DFT results

Formula & Symmetry & Case & Method & Remark & Maximum traction under rigid separation [GPa] & Separation δ at maximum traction [Å] \\
\hline
InP & F-43m, cubic & cleavage along the (100) plane, cleaved between atomic layers 1.48 Å apart, one surface P-terminated and the other In-terminated & r2SCAN & not checked against measurements & 24.1 & 0.84 \\